Computed values

With r²SCAN, we obtain for orthorhombic Ge2Ta2O7 (Cmc21) a powder d_eff of 3.57 pm/V, a maximum SHG coefficient d for parallel pump and harmonic polarizations of 5.29 pm/V and a Miller's delta of 0.045 pm/V.

Calculations on triclinic Bi2O2(SO3) (P1) with r²SCAN yield a powder d_eff of 5.97 pm/V, a maximum SHG coefficient d for parallel pump and harmonic polarizations of 10.8 pm/V and a Miller's delta of 0.087 pm/V.

Calculations on Zr3O3N2 (Cm) with r²SCAN yield a powder d_eff of 4.92 pm/V, a maximum SHG coefficient d for parallel pump and harmonic polarizations of 8.30 pm/V and a Miller's delta of 0.058 pm/V.

Calculations on BaGaH5 (P21) with r²SCAN yield a powder d_eff of 0.96 pm/V, a maximum SHG coefficient d for parallel pump and harmonic polarizations of 1.64 pm/V and a Miller's delta of 0.049 pm/V.

Calculations on cubic ordered InAs0.25P0.75 (P-43m) with r²SCAN yield a powder d_eff of 81.1 pm/V, a maximum SHG coefficient d for parallel pump and harmonic polarizations of 111 pm/V, a refractive index n of 3.202 and a Miller's delta of 0.102 pm/V.

Calculations on YSc(AsO4)2 (I-4m2) with r²SCAN yield a powder d_eff of 1.04 pm/V, a maximum SHG coefficient d for parallel pump and harmonic polarizations of 1.42 pm/V and a Miller's delta of 0.059 pm/V.

Calculations on 4H-SnSe2 (P63mc) with r²SCAN yield a powder d_eff of 48.8 pm/V, a maximum SHG coefficient d for parallel pump and harmonic polarizations of 57.9 pm/V and a Miller's delta of 0.090 pm/V.

With r²SCAN, we obtain for monoclinic SbBO3 (Cc) a powder d_eff of 4.54 pm/V, a maximum SHG coefficient d for parallel pump and harmonic polarizations of 6.41 pm/V and a Miller's delta of 0.264 pm/V.

With r²SCAN, we obtain for hexagonal La(CO3)F (P-62m) a powder d_eff of 0.62 pm/V, a maximum SHG coefficient d for parallel pump and harmonic polarizations of 0.89 pm/V and a Miller's delta of 0.066 pm/V.

With r²SCAN, we obtain for cubic MgHfIrAl (F-43m) a powder d_eff of 14.3 pm/V, a maximum SHG coefficient d for parallel pump and harmonic polarizations of 19.6 pm/V, a refractive index n of 4.051 and a Miller's delta of 0.004 pm/V.

Calculations on Li2CdGeO4 (Pmn21) with r²SCAN yield a powder d_eff of 0.74 pm/V, a maximum SHG coefficient d for parallel pump and harmonic polarizations of 1.71 pm/V and a Miller's delta of 0.061 pm/V.

With r²SCAN, we obtain for orthorhombic CaNbO2N (Pmc21) a powder d_eff of 28.3 pm/V, a maximum SHG coefficient d for parallel pump and harmonic polarizations of 53.7 pm/V and a Miller's delta of 0.200 pm/V.

With r²SCAN, we obtain for tetragonal CaAg2TiS4 (I-42m) a powder d_eff of 35.8 pm/V, a maximum SHG coefficient d for parallel pump and harmonic polarizations of 48.9 pm/V and a Miller's delta of 0.222 pm/V.

With r²SCAN, we obtain for Sm3Si6N11 (P4bm) a powder d_eff of 3.54 pm/V, a maximum SHG coefficient d for parallel pump and harmonic polarizations of 3.92 pm/V and a Miller's delta of 0.056 pm/V.

With r²SCAN, we obtain for monoclinic KTbGeS4 (P21) a powder d_eff of 4.18 pm/V, a maximum SHG coefficient d for parallel pump and harmonic polarizations of 9.95 pm/V and a Miller's delta of 0.092 pm/V.

Calculations on Ga2Te2Se (Cc) with r²SCAN yield a powder d_eff of 63.9 pm/V, a maximum SHG coefficient d for parallel pump and harmonic polarizations of 139 pm/V and a Miller's delta of 0.143 pm/V.

Calculations on CaAu2F12 (P-4m2) with r²SCAN yield a powder d_eff of 0.38 pm/V, a maximum SHG coefficient d for parallel pump and harmonic polarizations of 0.51 pm/V and a Miller's delta of 0.101 pm/V.

Calculations on ZnInGaTe2Se2 (P1) with r²SCAN yield a powder d_eff of 52.3 pm/V, a maximum SHG coefficient d for parallel pump and harmonic polarizations of 80.2 pm/V and a Miller's delta of 0.166 pm/V.

With r²SCAN, we obtain for rhombohedral Ca3SiO5 a powder d_eff of 0.84 pm/V, a maximum SHG coefficient d for parallel pump and harmonic polarizations of 1.17 pm/V and a Miller's delta of 0.099 pm/V.

With r²SCAN, we obtain for cubic AgI (F-43m) a powder d_eff of 4.79 pm/V, a maximum SHG coefficient d for parallel pump and harmonic polarizations of 6.54 pm/V, a refractive index n of 2.171 and a Miller's delta of 0.094 pm/V. As measured, AgI (F-43m) has a refractive index of 2.2 (miersite, at 589 nm).

Calculations on tetragonal CdZnSi2P4 (I-4) with r²SCAN yield a powder d_eff of 56.5 pm/V, a maximum SHG coefficient d for parallel pump and harmonic polarizations of 77.2 pm/V and a Miller's delta of 0.088 pm/V.

Calculations on tetragonal ordered Cd0.2Zn0.8Se (I-4m2) with r²SCAN yield a powder d_eff of 21.8 pm/V, a maximum SHG coefficient d for parallel pump and harmonic polarizations of 29.8 pm/V and a Miller's delta of 0.133 pm/V.

Calculations on orthorhombic IrAsS (Pca21) with r²SCAN yield a powder d_eff of 4.88 pm/V, a maximum SHG coefficient d for parallel pump and harmonic polarizations of 8.28 pm/V and a Miller's delta of 0.002 pm/V.

With r²SCAN, we obtain for orthorhombic Zn2InPN4 (Pmn21) a powder d_eff of 3.90 pm/V, a maximum SHG coefficient d for parallel pump and harmonic polarizations of 7.86 pm/V and a Miller's delta of 0.045 pm/V.